Compound, Symmetry, Case, Functional, Remark, Result
Sc3As2Se, P6_3/mmc, -, HSE06, -, D(E) averaged from about 0.4 eV below to about 0.4 eV above EF 0.246 states/eV per atom
MgFeSn, P4/nmm, spins up-up-down-down, BLYP, -, net spin moment 0.00 Bohr magnetons per atom
Ag6CdGa, P4/mmm, -, PET-MAD-S 1.6 (machine-learned potential), -, wavenumber of the lowest-lying optical phonon at the Brillouin zone centre (negative if imaginary) 71.38 cm-1
Ta6MoW4Fe, Imm2, -, r2SCAN, -, density 16.70 g/cm^3; mean nearest-neighbour distance 2.749 Å; a-axis length 4.524 Å; cell length b 6.401 Å; c-axis lattice parameter 13.55 Å; average Fe-site bond length (8 nearest neighbors) 2.749 Å
half-Heusler LiInGe, -, -, MACE-MPA-0 (machine-learned potential), -, bulk modulus K 43 GPa
BaYLiTe3, P21/m, -, r2SCAN, -, heat of formation -1.74 eV atom⁻¹
V2W7, P-3m1, -, BEEF-vdW, doubtful: it includes the strain energy of another functional's geometry, heat of formation -0.07 eV atom⁻¹
BaCdTiSe4, P21/m, -, EV93, -, calculated smallest valence-to-conduction band gap at the same k-point 1.749 eV
ordered In0.2Ga0.2Al0.6Sb, Cm, -, r2SCANh, -, calculated smallest valence-to-conduction band gap at the same k-point 1.509 eV
Nb3WMo3, Fmm2, -0.75% uniaxial strain along [010], r2SCAN, -, a-axis length 3.209 Å; cell length b 4.506 Å; c-axis lattice parameter 32.08 Å; density 10.75 g/cm^3; mean nearest-neighbour distance 2.743 Å; shortest Nb–X distance (X in the first shell) 2.766 Å
Y3SiN, Cmcm, -, TM, -, D(E) averaged from about 0.2 eV below to about 0.2 eV above EF 0.892 states/eV per atom
K2PbCd2Te4, C2/m, -, r2SCAN, -, cell volume per atom 35.9 Å³/atom